We ran r2SCAN on orthorhombic Sc$_2$GeS$_4$ (Ima2, no. 46) and found that its calculated minimum direct band gap is 1.68 eV.
When HfGe2MoTe3O2F16 (C2) is calculated with HSE06, the calculated minimum direct band gap is 2.78 eV.